According to PBEsol, BaMg$_{2}$AgSi (space group No. 107) has an energy of formation of -0.3 eV per atom.
At the PBEsol level, ordered Cd$_{0.8}$Zn$_{0.2}$Se$_{0.2}$Te$_{0.8}$ (space group No. 8) shows an energy of formation of -0.4 eV per atom.
According to r2SCAN, Hf2Ti2N (space group Cmmm) has a density of states within about 0.4 eV of the Fermi level of 0.731 states/eV per atom.
At the r2SCAN+D3(BJ) level, Ti4AlC3 (space group P63/mmc) shows a density of states within about 0.4 eV of the Fermi level of 0.262 states/eV per atom.